DFT results

compound & symmetry & system & method & remark & result & experiment \\
\hline
Gd3Nb4O3 & Cm & - & r2SCAN meta-GGA & - & average volume per atom 18 Å³ per atom & - \\
NiTaB & P-62m & (30-31) facet, ISPIN = 1 & r2SCAN meta-GGA & - & surface energy 3.3 J/m² & - \\
GeTeSe4 & Cmcm & - & r2SCAN+rVV10 & - & crystallographic density D_x 5.32 g/cm^3; signed distance to the hull of all other phases (positive above) 162 meV/atom; cohesive energy per atom 2.89 eV per atom; N(E_F) 0.12 per eV per atom & - \\
NbGd2O5 & C2/m & - & PET-OMat, harmonic, on a structure that the potential relaxed and DFT didn't & - & minimum optical mode frequency at Γ from a machine-learning force field (MLFF, imaginary modes negative) 100 1/cm; highest Γ-point phonon frequency without LO-TO splitting (machine-learning potential) 688 1/cm; lowest vibrational wavenumber among modes that double the unit cell (machine-learned force field, negative when imaginary) 50 1/cm; MLIP minimum phonon frequency ω_min (negative if imaginary, otherwise 0) 0 1/cm; maximum phonon frequency (machine-learning potential) 688 1/cm; average vibrational frequency calculated with a machine-learned force field 305 1/cm & - \\
wolframite-type NbScO4 & - & - & AFQMC on cohesion (with the RPA's size correction) & - & cohesive energy from auxiliary-field quantum Monte Carlo 7.03 eV per atom; proportion of the cohesion energy arising from correlation effects 36 % & - \\
NaAsN2 & I-42d & - & HSE06 hybrid DFT & - & calculated E_g (direct) 4.61 eV & - \\
NiO & P63/mmc & - & r2SCAN+rVV10 & - & crystallographic density D_x 6.88 g/cm^3; signed distance to the hull of all other phases (positive above) 70 meV/atom; cohesive energy per atom 5.02 eV per atom & NiO (Fm-3m): cohesive energy = 915 kJ/mol (heats of formation); NiO (fcc, Fm-3m): density = 6.72 g/cm³ \\
Mg2Cu2O3 & Pm & - & r2SCAN meta-GGA & - & average volume per atom 10 Å³ per atom & - \\
AlMgAsTe & R3m & - & r2SCAN+rVV10 & - & net magnetization 0.0 μB/atom & - \\
AlB2P3 & Imm2 & - & r2SCAN meta-GGA & - & bulk modulus B 132 GPa & - \\
white tin (Sn) & - & - & r2SCAN meta-GGA & - & bulk modulus B 54 GPa & bulk modulus = 55.4 GPa (tetragonal, 298 K) \\
HfCe3O8 & Pm-3m & - & r2SCAN meta-GGA & - & ΔH_f -3.7 eV per atom & - \\
ReBrCl3 & Pbca & - & r2SCAN+rVV10 & - & crystallographic density D_x 4.84 g/cm^3; signed distance to the hull of all other phases (positive above) 13 meV/atom & - \\
Sn3AlSb3 & P3m1 & - & r2SCAN+rVV10 & - & crystallographic density D_x 6.01 g/cm^3; signed distance to the hull of all other phases (positive above) 12 meV/atom; cohesive energy per atom 3.28 eV per atom; N(E_F) 0.23 per eV per atom & - \\
BeFe4V2Si & R-3m & (11-23) facet, ISPIN = 1 & r2SCAN meta-GGA & - & workfunction 4.4 eV & - \\
Cm2CoB3 & P6/mmm & - & r2SCAN meta-GGA & - & shear modulus G 58 GPa; Young modulus 151 GPa & - \\
Be2Fe3Gd & P6/mmm & double counting: fixed, bands: r2scan, kelvin: 600 & r2SCAN+DMFT at 600 K with a fixed double counting & - & relative DMFT spectral weight of the magnetic ions at the poorer gap edge (taken as 0 for no gap or a gap set by a wide band) 0.00 % & - \\
GaGeSb & P-3m1 & - & r2SCAN+rVV10 & - & bulk modulus B 58 GPa & - \\
ZrGaScZnN4 & P3m1 & - & r2SCAN meta-GGA & - & shear modulus G 114 GPa; Young modulus 287 GPa & - \\
Al2CoMn & I4/mmm & double counting: fixed, bands: pbesol, kelvin: 600 & PBEsol+DMFT at 600 K with a fixed double counting, paramagnetic & - & calculated paramagnetic-phase band gap from dynamical mean-field theory 0.0 eV; long-lived local magnetic moment (DMFT) 2.37 μ_B; DMFT instantaneous local magnetic moment 2.77 μ_B & - \\
YSiF7 & Pmmn & - & r2SCAN+rVV10 & - & net magnetization 0.0 μB/atom & - \\
Nb12VO12 & Im-3m & - & r2SCAN meta-GGA & - & bulk modulus B 236 GPa & - \\
Sc2YGe & P21/m & - & r2SCAN meta-GGA & the magnetic order is undecided & net magnetization 0.0 μB/atom & - \\
cinnabar-type HgSe & - & - & a photovoltaic cell's simulation (drift-diffusion, with HSE06's gap and AMSET on r2SCAN's bands) & - & optical-to-electrical conversion efficiency under 638 nm laser irradiation 30.4 %; FF (laser, λ = 638 nm) 74 %; J_sc/P_in (638 nm laser) 456 mA/W; open-circuit voltage under 638 nm laser illumination 0.90 V & - \\